DFT results

CuGe2O5 (P-1, triclinic), in the unit cell of CdGe2O5
functional: BLYP+D3(BJ)
largest single-site spin moment (m_max): 0.586 Bohr magnetons